First-principles data

## borophosphosilicate glass (Si28B6P4O75, B:P:Si = 3:2:14), reaction P-O + H2S → P-SH + H-O of one molecule with one P-O bond, P–O scission at a site chosen as representative, 1.56 Å bond, target P bound to 4 O, leaving-group O shared by 1 P and 1 Si with a bridging angle of 134°
r2SCAN on r2SCAN+rVV10 geometries results
remark: not checked against measurements; the glass is a bond-switching model
reactant complex energy with respect to the isolated molecule and the empty glass: 0.91 eV